Simulation summary

* monoclinic ordered Mg2Hf0.5Ti0.5O4 [C2/m], neutral O vacancy defect (VO) (next to 1 Hf and 3 Mg), 28-atom host supercell, chemical potentials taken from the elemental phases: DFT-r2SCAN (remark: doubtful) formation energy 7.01 eV
* Ti [Fm-3m], neutral N interstitial, 27-atom cell, from the pure elements: PET-OMat-S (machine-learned potential) formation energy -3.87 eV